First-principles data

1. diamond cubic Si (Fd-3m), Ge on Si's site next to N on Si's site, charge 0, spin 1/2, about C3v symmetry, nucleus: Si with 4 Si at 2.34 to 2.36 Å, 3.84 Å from the atom with the most spin, mean of 6 alike: HSE06 (remark: sensitive to the k-mesh; the isotropic part lacks core polarization) ²⁹Si HFC Axx (principal value of smallest magnitude) -3.82 MHz, middle principal silicon-29 HFC value by magnitude -4.35 MHz, silicon-29 hyperfine interaction along the principal axis of strongest coupling -4.76 MHz